First-principles data

Crystal, System, Functional, Remark, Nuclear quadrupole coupling constant C_Q of ¹⁷O [MHz], Asymmetry parameter of the nuclear quadrupole interaction
"InGaZnO₄ (amorphous, low density, 5.24 g/cm³)", "O atom (bonded to 2 Ga and 1 Zn; 3.63 Å from the defect) at an O vacancy (charge +2; the missing O was bonded to 1 In and 2 Zn; nearest metals Zn at 2.2 Å, In at 2.4 Å, Zn at 3.0 Å, Ga at 3.1 Å and Ga at 3.2 Å)", r²SCAN, such values missed their lab check; a learned potential made the glass, 5.49, 0.27